Calculated properties

Calculations on the reaction N2H4* → NH2NH* + H* on Ru(10-15) precovered with 1.2 dmpd per nm² (1.69 nm² cell, dmpd: 2,4-dimethylpentadienyl) with harmonic transition-state theory on optB88-vdW//rev-vdW-DF2 (remark: the same calculation in rev-vdW-DF2 missed its lab check on clean surfaces' barriers; any barrier to entering the layer is left out) yield a log10 of the reactive sticking probability at 300 °C, assuming no blocking by the layer of 0.0.
With harmonic transition-state theory on r2SCAN+rVV10//rev-vdW-DF2, we obtain for the reaction Ir(C2H4)2(Cp)* → Ir(C2H4)2* + (Cp)* on Ir(211) precovered with 7.7 O per nm² (1.82 nm² of surface per periodic cell) (remark: the same calculation in rev-vdW-DF2 missed its lab check on clean surfaces' barriers; the barrier may be too high, as the path starts above the reactants' lowest state; a lower path may have been missed; any barrier to entering the layer is left out; DFT didn't follow the whole path; may be too fast, as any rise to the separated fragments isn't counted) a log10 of the reactive sticking probability at 300 °C, assuming no blocking by the layer of 0.0.
With harmonic transition-state theory on optB88-vdW//rev-vdW-DF2, we obtain for the reaction Si2H6* → SiH3SiH2* + H* on Mo(110) precovered with 2.3 acac per nm² (1.75 nm² cell, acac: acetylacetonate) (remark: the same calculation in rev-vdW-DF2 missed its lab check on clean surfaces' barriers; the layer has a lower arrangement that the search missed; further bonds break past the saddle) a log10 of the reactive sticking probability at 300 °C, assuming no blocking by the layer of 0.0.
Calculations on the reaction Rh(EtCp)(cod)* → Rh(EtCp)* + cod* on Rh(211) precovered with 1.1 (EtCp) per nm² (1.78 nm² cell, cod: 1,5-cyclooctadiene) with harmonic transition-state theory on rev-vdW-DF2 (remark: this method missed its lab check on clean surfaces' barriers; DFT didn't follow the whole path; may be too fast, as any rise to the separated fragments isn't counted) yield a log10 of the reactive sticking probability at 300 °C, assuming no blocking by the layer of 0.0.